Compound & Symmetry & Case & Functional & Remark & log10 of the iodine solubility (atoms per host atom) at 100 °C & log10 of the iodine solubility (atoms per host atom) at 400 °C & log10 of the iodine solubility (atoms per host atom) at 800 °C \\
\hline
Rh & Fm-3m & interstitial I, under 1 bar each of HI and H2, if no compound forms & RPBE on rescaled r²SCAN geometries & not checked against measurements; the small cell strains the interstitial, raising its energy & -113.9 & -65.3 & -42.7 \\
Cu & Fm-3m & bound vacancy–iodine pair, equilibrium vacancies, 1 bar I2, compound formation excluded & r²SCAN & not checked against measurements & -44.9 & -27.0 & -18.6 \\
Al$_{2}$Cu & I4/mcm & iodine at an interstitial site, p(I2) = 1 bar, compound formation neglected & RPBE on rescaled r²SCAN geometries & not checked against measurements; the small cell strains the interstitial, raising its energy & -58.5 & -34.3 & -23.0 \\